First-principles data

a mean-field microkinetic model on rev-vdW-DF2 (worse than guessing on published processes) predicts that thermal ALD of Ir on Ir(211) from Ir(CH2CHCH2)3, then H2O (doses: 10 Pa for 2 s then 100 Pa for 10 s, with 5 s purges) (remark: this model missed its lab check; every site acts as a step edge in the model; the precursor already loosens a ligand as it lands; the model has no sink for the precursor's carbon, so any that stays limits growth; unlimited, CVD-like growth from an endless supply of gas, with solid C favoured) has a net Ir growth per cycle at 400 °C of 67 atoms/nm².